{"compound": "a 6-atom Co cluster on hydroxylated monoclinic HfO2(-111), with 2.3 terminal OH and 2.3 bridging OH per nm²", "system": "unreacted with the surface", "method": "HSE06+D3(BJ)//r²SCAN+rVV10", "remark": "the same calculation in r2SCAN+rVV10 missed its lab check; rests on an intact structure that is metastable against reacting with the surface; the program warned about an electronic state", "energy of the heaped or upright form less the flat-lying form [eV]": -0.27}
{"compound": "amorphous In-Ga-Zn oxide (In:Ga:Zn = 5:1:6)", "system": "O atom (bonded to 2 In and 2 Zn at 2.03 to 2.20 Å), defect-free, quenched sample 6", "method": "LAK on r²SCAN geometries", "remark": "such values missed their lab check; a learned potential made the glass", "quadrupole coupling C_Q of ¹⁷O [MHz]": -1.03}